DFT results

C replacing O near the interface of an amorphous HfO2 layer on amorphous InGaZn4O7 (z = 6.2 Å into amorphous InGaZn4O7, with z = 0 at interface 1) was studied in hybrid DFT (HSE06) (remark: one site in one model; a metastable level; includes a wider rearrangement of the stack; an unsure charge correction; this method missed its lab check), where its defect level (+5/+4) above E_V of a-InGaZn4O7 equals 1.01 eV. W on Zn's site with added H near the interface of amorphous Al2O3 on amorphous InGaZn4O7 (2.7 Å into the amorphous InGaZn4O7 from interface 1) was studied in TASK (remark: one site in one model; one charge is only metastable; includes a wider rearrangement of the stack; an unsure charge correction; not checked against measurements), where its defect level (+5/+4) above E_V of a-InGaZn4O7 equals 3.48 eV.